Calculated properties

1. SnZn2HgS4 (space group P-42m): HSE06 (remark: doubtful: the cell and its end members may not have kept one structure) energy of mixing from SnHg3S4 and SnZn3S4 in the P-43m structure -4.629 meV/atom
2. SnZnHg2S4 (space group P-42m, No. 111): HISS+SOC (remark: doubtful: the cell and its end members may not have kept one structure) energy of mixing from SnHg3S4 and SnZn3S4 in the P-43m structure -5.096 meV/atom